Simulation summary

When cubic B3GaN4 (space group P-43m, cubic) is calculated with BEEF-vdW, the bulk modulus is 294 GPa.

When tetragonal IrPbRhTi (space group I-4m2, tetragonal) is calculated with HSE06, the bulk modulus is 212 GPa.

When monoclinic ordered Sr0.5Ca0.5Sn2Se3 (space group C2/m, monoclinic) is calculated with PET-OMAD-S (machine-learned potential), the bulk modulus is 46 GPa.

When tetragonal CoSiSr (space group P4/nmm, tetragonal) is calculated with HSE06, the bulk modulus is 41 GPa.

We ran PBEsol on tetragonal AgCScY2 (space group P4/mmm, tetragonal) and found that its bulk modulus is 87 GPa.

We ran MACE-MPA-0 (machine-learned potential) on tetragonal CuHfNi (space group I4mm, tetragonal) and found that its bulk modulus is 144 GPa.

When rhombohedral ordered ZnS0.4Se0.4Te0.2 (space group R3m, rhombohedral) is calculated with PET-OMat-S+D3(BJ) (machine-learned potential), the bulk modulus is 62 GPa.

When triclinic Cs2K3RbS2Se3Te (space group P1, triclinic) is calculated with PET-MAD-S 1.6 (machine-learned potential), the bulk modulus is 15 GPa.